Simulation summary

Q: What does r²SCAN give for LuCo3B2 (lutetium cobalt boride) (space group P6/mmm, #191)?
A: The elastic constant (C11) is 414 GPa, the elastic constant (C12) is 103 GPa, the elastic constant (C13) is 147 GPa, the elastic constant (C33) is 364 GPa and the elastic constant (C44) is 154 GPa.